Calculated properties

Formula & Space group & System & Method & Remark & E_vac − E_F [eV] & expt. \\
\hline
TiTa & #129 & (100) surface plane, 4.9 Å film & DFT (LDA) & - & 3.80 & - \\
Sr8N4O & #216 & (001) surface plane, 10.8 Å film & DFT (PBEsol) & - & 2.62 & - \\
Nb2CrFe3 & #194 & (10-10) surface plane, 12.5 Å film & BEEF-vdW & doubtful & 4.35 & - \\
MgPd3P & #11 & (010) surface plane, 3.9 Å film & vdW-DF-C09 & - & 4.36 & - \\
Co & P6/mmm & (0001) surface, 4.0 Å film & optPBE-vdW & - & 5.04 & Co (P63/mmc): work function = 5.2 eV (single crystal, (0001) face, angle-resolved photoemission) \\
Y5NiAu4 & #123 & (101) surface plane, 3.4 Å film & hybrid DFT (HSE06) & - & 3.48 & - \\
Ni3AuInBi & #156 & (11-20) surface plane, 8.8 Å film & DFT (LDA) & - & 4.69 & - \\
BaPdGe2 & R-3m & (11-20) surface, 4.3 Å film & DFT (PBEsol) & - & 3.23 & - \\